Computed values

With DFT-r2SCAN, we obtain for LaAg3Zn5 (P4/mmm) (no spin) a formation energy from the elements of -0.15 eV atom⁻¹.